With DD-PBE0 on HSE06 geometries, we obtain for Cl on C's site next to vanadium (V, which isn't a vacancy) on Si's site in 4H-SiC [P63mc] (4H polytype, charge 0, spin 1, on the quasi-cubic site of C and the quasi-cubic site of Si, about Cs symmetry, nucleus: Cl with 2 Si at 2.23 to 2.24 Å and 1 V at 2.35 Å, part of the defect, 2.35 Å from the atom with the most spin) (remark: the isotropic part lacks core polarization) a Fermi contact term for ³⁵Cl of -1.86 MHz and an axial part b of the chlorine-35 hyperfine interaction (where A∥ = a + 2b) of -0.97 MHz.